Calculated properties

FeIr (space group Pm-3m); r²SCAN; calculated band gap 0.00 eV
Ba₂SnSbO₆ (space group P4/mmm); r2SCAN+rVV10, from the optical spectrum; plasma energy of the free electrons 2.04 eV
Ac₂ScAlO₆ (space group C2/m); r2SCAN with the gap of HSE06, with independent particles; highest principal long-wave refractive index 2.05; energy of the single oscillator that stands for its dispersion 10.5 eV
LaTh₃C₂N₂ (space group R-3m); r²SCAN; density 9.83 g/cm³; energy above competing phases 11 meV/atom; cohesive energy 6.87 eV/atom; states at Fermi level 0.25 per eV per atom
CrMoO₃ (space group R-3), double counting: following, bands: r2scan, kelvin: 600, wavelength: 633; r2SCAN+DMFT at 600 K with no U on the anions, paramagnetic, from the conductivity under 0.5 eV (remark: as a metal, which may be false); plasma energy of the conductivity under 0.5 eV by DMFT 1.55 eV
Sc₂Mg₁₄N₃ (space group P-3m1); r²SCAN; formation energy -0.56 eV per atom
Ti₃BeB₅ (space group Cmcm); r²SCAN; plasma energy in r2SCAN 4.69 eV; resistivity at 300 K of a square wire 8 nm wide in r2SCAN 20.2 μΩ cm; phonon-limited resistivity at 77 K by Ziman's formula 0.25 μΩ cm; Drude lifetime of the electrons at 300 K in r2SCAN 26.5 fs; rise of the phonon-limited resistivity with temperature at 300 K in r2SCAN 0.534 % per K; ratio of the highest to the lowest resistivity by direction in r2SCAN 1.48
ordered CsSn₀.₅Ge₀.₅Te₂ (space group C2); r2SCAN+rVV10; volume 39.0 Å³ per atom
(110) CaCu₂Ga surface (space group Pna2₁); r²SCAN; surface energy 0.96 J/m²
Li₄Cu₂O (space group P4/nmm); r²SCAN; net magnetic moment 0.00 μB per atom
La3BiO7 (space group Cmcm); perturbation theory (r2SCAN); electronic permittivity, as AMSET was given it 4.6
Cs₂NiSe₁₆ (space group P42₁2); HSE06; calculated band gap 1.91 eV
Cu₂ZnTiS₄ (space group I-4); HISS; calculated band gap by HISS 2.23 eV; calculated excess of the least direct gap over the band gap by HISS 0.43 eV
PtSnS (space group Pca2₁), temperature: 300; Boltzmann equation in PET-MAD, on a structure that the potential relaxed and DFT didn't; share of the lattice thermal conductivity that is tunnelling between modes at 300 K by the Boltzmann equation in a learned potential 0.00 %; share of the heat-carrying phonons' scattering that is by four-phonon collisions at 300 K by the Boltzmann equation in a learned potential 5.0 %; free path beyond which half of the heat is carried at 300 K by the Boltzmann equation in a learned potential 118.9 nm; lattice thermal conductivity along a at 300 K by the Boltzmann equation in a learned potential 17.16 W/(m K); lattice thermal conductivity along b at 300 K by the Boltzmann equation in a learned potential 13.86 W/(m K); lattice thermal conductivity along c at 300 K by the Boltzmann equation in a learned potential 17.11 W/(m K)
(112) HfCoAl₂ surface (space group Cmcm), non-spin-polarized; r²SCAN; surface energy 2.08 J/m²
YBeSi (space group P63/mmc); r²SCAN; net magnetic moment 0.00 μB per atom
TiAl₇ (space group P4/nmm), spin-orbit: if heavy; r2SCAN with the coupling to phonons; Sommerfeld coefficient γ in r2SCAN, with any correction for spin-orbit coupling 10.67 mJ/(mol K²)
Tb₃HfS₆ (space group P2₁/m); r2SCAN+rVV10; spin polarisation of the current, negative for the minority spin -7 %; root-mean-square Fermi velocity 2.29 10⁵ m/s; lowest plasma frequency of any direction 0.79 eV; resistivity times mean free path 70.3 10⁻¹⁶ Ω m²; resistivity times mean free path, along the best axis 42.2 10⁻¹⁶ Ω m²; resistivity times mean free path, along the worst axis 222.4 10⁻¹⁶ Ω m²
Mg₂Hg (space group I4/mmm); r2SCAN, for the best-conducting or the mean polarisation; energy of the lowest plasmon for the best-conducting or the mean polarisation 9.34 eV
ordered Cd₀.₈Zn₀.₂Te (space group R3m); HSE06+D3; formation energy -0.47 eV per atom
Ag₂ZnSiO₄ (space group P2₁/c), temperature: 300; Boltzmann equation in PET-MAD, on a structure that the potential relaxed and DFT didn't; mean lattice thermal conductivity at 300 K by the Boltzmann equation in a learned potential 0.81 W/(m K); lattice thermal conductivity in its best direction at 300 K by the Boltzmann equation in a learned potential 1.02 W/(m K); lattice thermal conductivity in its worst direction at 300 K by the Boltzmann equation in a learned potential 0.67 W/(m K); ratio of the best direction's lattice thermal conductivity to the worst's at 300 K by the Boltzmann equation in a learned potential 1.52; mean lattice thermal conductivity with one isotope of each element at 300 K by the Boltzmann equation in a learned potential 0.81 W/(m K); mean width of the phonons, as a share of their frequency, at 300 K by the Boltzmann equation in a learned potential 7.19 %
Sc₂SnSe₆ (space group P-31m); r2SCAN+rVV10; net magnetic moment 0.00 μB per atom
NiVO3 (space group P-1), double counting: following, bands: r2scan, kelvin: 600, wavelength: 633; r2SCAN+DMFT at 600 K with no U on the anions (remark: as a metal, which may be false); gap of the paramagnet in DMFT's optics 0.0 eV; reflectance at 633 nm by DMFT 20 %
HgAuTe5 (space group R3m); r2SCAN+rVV10; density 8.83 g/cm³; energy above competing phases 82 meV/atom; cohesive energy 2.43 eV/atom; states at Fermi level 0.47 per eV per atom
TiCoPo (space group F-43m); r²SCAN; net magnetic moment 0.00 μB per atom
VRu₃C (space group Pm-3m); r²SCAN; volume 12.6 Å³ per atom
YB₄ (space group P4/mbm); r2SCAN, for the best-conducting or the mean polarisation; energy of the lowest plasmon for the best-conducting or the mean polarisation 2.28 eV
(010) Cu₂In₃Sn surface (space group Fmm2); r²SCAN; surface energy 0.56 J/m²
Mn₂Fe₃Ga₃ (space group Cmmm); r²SCAN; net magnetic moment 1.63 μB per atom
YIn₅O₂ (space group P-3m1); r²SCAN; formation energy -1.32 eV per atom
MoO3 (space group P-1); rev-vdW-DF2; density 4.31 g/cm³; energy above competing phases 20 meV/atom [observed: MoO3 (molybdite, Pnma): density = 4.72 g/cm³ (calculated from X-ray cell)]
(0001) ZnPdO₃ surface (space group R-3); r2SCAN+rVV10; ionization potential 6.71 eV